compound & symmetry & system & method & remark & theoretical band gap [eV] & lab value \\
\hline
B2 LuZn & - & -0.8% biaxial strain parallel to (001) & DFT-PBEsol & - & 0.00 & - \\
C4H6N2S2Ge & Pmmn & on the lattice of C4H6N2S2Sn & r2SCAN+D3(BJ) & - & 3.65 & - \\
C$_{6}$H$_{12}$N$_{2}$PdS$_{4}$ & P$\bar{1}$ & -3% biaxial strain parallel to (100) & HSE06+D3 & - & 3.41 & - \\
ilmenite-type ZnSiO3 & R-3 & +1% biaxial strain in the (10-10) plane & DFT-HSE06 & - & 5.68 & - \\
MgTa$_{2}$S$_{4}$ & Imm2 & - & DFT (LDA) & doubtful: the gap is so narrow that the bands may be crossed or inverted & 0.07 & - \\
Na$_{2}$ZnBr$_{4}$ & Cmmm & +2% biaxial strain parallel to (001) & DFT-PBEsol & - & 3.17 & - \\
FeCo$_{2}$Al$_{3}$ & I4/mmm & I4/mmm ordered phase, 56% dissimilar pairs & HISS & - & 0.00 & - \\
SnBr$_{2}$I$_{2}$ & C2/c & at a pressure of 2 GPa & HSE06+D3(BJ) & - & 2.81 & - \\
MnFeGe$_{2}$ & P4/mmm & - & DFT-PBEsol & - & 0.00 & - \\
C$_{4}$H$_{12}$Br$_{6}$O$_{4}$Ta$_{2}$ & P$\bar{1}$ & at a pressure of 0.5 GPa & HSE12+SOC & - & 3.87 & - \\
TlCrO$_{2}$Cl$_{2}$ & Pmm2 & antiferromagnetic order between adjacent (001) planes & DFT-HSE06 & - & 2.60 & - \\
CaLaCd & I4mm & - & vdW-DF-cx & - & 0.00 & - \\
HfNb2Pd15Si3 & Cmmm & +0.8% uniaxial strain along [010] & BEEF-vdW & - & 0.00 & - \\
scheelite-type PbWO$_{4}$ & - & - & DFT-r2SCAN & - & 3.57 & band gap = 3.9 eV (scheelite) \\
LaSn$_{2}$BiO$_{6}$ & R$\bar{3}$ & - & HSE06@PBE & doubtful: the k-points may have missed a band edge, or a crossing of bands & 2.19 & - \\
orpiment (As$_{2}$S$_{3}$) & - & +2% biaxial strain parallel to (010) & HSE06+D3(BJ) & - & 2.84 & unstrained As2S3 (monoclinic, P21/c): band gap = 2.5 eV \\